First-principles data

Task: estimate the r2SCAN+U result for MnV₂O₇ [C2/m].
Answer: density 3.40 g/cm³ and energy above competing phases 83 meV/atom

Task: estimate the r²SCAN result for ZrSiSe [P4/nmm].
Answer: density 5.84 g/cm³, energy above competing phases -87 meV/atom, cohesive energy 5.50 eV/atom and states at Fermi level 0.08 per eV per atom
Measurements on ZrSiSe (P4/nmm) find a density of 5.98 g/cm³ (tetragonal, X-ray density).